| Formula | Space group | Case | Functional | Remark | Result |
|---|---|---|---|---|---|
| WMoN₂ | Imm2 | -1.2% axial strain in the [010] direction | DFT-PBEsol | - | density of states within about 0.4 eV of the Fermi level 0.537 states/eV per atom |
| Sn₃C₂Ge | Cm | - | r2SCAN+rVV10 | doubtful: it includes the strain energy of another functional's geometry | energy of formation 0.7 eV per atom |
| Ta₂NbP₃ | P-62m | - | RPBE | - | density of states within about 0.4 eV of the Fermi level 0.209 states/eV per atom |
| FeBi | Cmcm | - | LAK | not the ground state | net moment 0.0 μB per atom |
| Bi5Sb3S12 | Pm | - | PET-OMAD-S (machine-learned potential) | - | shear modulus (Hill average) 19.13 GPa; Young's modulus (Hill average) 48.19 GPa; Poisson's ratio (Hill average) 0.259; longitudinal speed of sound in a polycrystal 3.074 km/s; transverse speed of sound in a polycrystal 1.752 km/s; elastic Debye temperature 201.2 K |
| AlB₃N₄ | P-6m2 | P = 8 GPa | rev-vdW-DF2 | - | change in volume -17.01 % |
| HgBa₂Ca₂Zn₃O₈ | P4/mmm | +0.8% axial strain in the [100] direction | PET-OMAD-S (machine-learned potential) | - | volume 15 Å³ per atom |
| In₅Ga₃Te₈ | C2 | - | DFT-PBEsol | - | calculated band gap 0.0 eV |
| LiC | F-43m | - | DFT-r2SCAN | doubtful: it includes the strain energy of another functional's geometry | energy relative to the Immm structure 2676 meV/atom |
| Ge5Si3 | P3m1 | at 4 GPa | DFT-PBEsol | - | volume 21 Å³ per atom |
| Mg₂GaAl₃O₈ | Cm | +2.4% axial strain in the [010] direction | DFT-PBEsol | - | longest distance from O to its first shell of neighbours 2.058 Å; mean transverse strain -0.877 % |
| Hg₄TeSeS₂ | Cm | - | revPBE | - | calculated band gap 0.0 eV |
| PbSnI₆ | R3 | -2.4% axial strain in the [11-20] direction | rev-vdW-DF2 | - | volume 41 Å³ per atom |
| La₃FeAl₂O₉ | P4/mmm | - | DFT-PBEsol | doubtful | largest spin moment on one atom 2.219 μB |
| CHf₂O₆ | C222 | - | DFT-PBEsol | - | density 4.906 g/cm³; mean distance to the nearest neighbour 1.624 Å; lattice constant a 5.762 Å; lattice constant b 9.020 Å; lattice constant c 6.056 Å; mean distance from the C site to its 4 nearest neighbours 1.383 Å |
| CsNaF₂ | R-3m | - | PBE+D3(BJ) | - | lowest optical phonon at the zone centre (negative if imaginary) 80.27 cm⁻¹; mean electronic relative permittivity 2.276 |
| LiCaGaP₂ | I-4m2 | - | RPBE | - | calculated smallest direct gap 0.919 eV |
| HfZr₂TaMo₂ | Imm2 | under biaxial strain of -3% in the (001) plane | DFT-PBEsol | - | lattice constant a 5.071 Å; lattice constant b 5.560 Å; lattice constant c 7.875 Å; density 10.98 g/cm³; mean distance to the nearest neighbour 2.771 Å; shortest distance from Zr to its first shell of neighbours 2.721 Å |
| YbSi | Cmcm | -0.8% axial strain in the [100] direction | MACE-MPA-0 (machine-learned potential) | without LO-TO splitting | top optical phonon 359 cm⁻¹ |
| H₃AlS₃ | P2₁2₁2₁ | - | HSE06@PBE | - | calculated smallest direct gap 3.801 eV |
| Sn₃Sb₂Te₆ | C2/m | under biaxial strain of +1% in the (010) plane | PET-OMAD-S (machine-learned potential) | - | energy relative to the unstrained cell 1.876 meV/atom; mean in-plane stress, positive in tension 0.941 GPa |
| CaGeSe₃ | - | sheet | DFT (LDA) | doubtful | work function 6.8 eV |
| LiInC₁₂ | P6/mmm | - | DFT-PBE | - | calculated band gap 0.0 eV |
| Ru₂Ni | C2/m | under biaxial strain of -0.5% in the (001) plane | MACE-MPA-0 (machine-learned potential) | - | energy relative to the unstrained cell 0.968 meV/atom; mean in-plane stress, positive in tension -2.411 GPa |